{"formula": "tetragonal Pb2ZrTiO6", "sg": "P4mm, No. 99", "experiment": "PbZr0.5Ti0.5O3 (alloy): bulk modulus = 76 GPa (ceramic, sample possibly porous)", "xc": "DFT (PBE)", "bulk modulus B_0 [GPa]": 70}